Simulation summary

A C atom (bonded to 3 H and In; one of 3 alike) of intact adsorbed InMe3 on (2×2)-O/Ru(0001) (0.25 ML, hcp hollow) (coverage 0.99 × 10¹⁴ cm⁻²) was studied in PBEsol ΔSCF on r²SCAN+rVV10 geometries (remark: not checked against measurements; at best metastable, as a reacted form is lower), where its shift in carbon 1s binding energy from that of carbon bonded to 3 H and In in trimethylindium vapour, on adding the work function of the surface without the adsorbate equals -1.55 eV.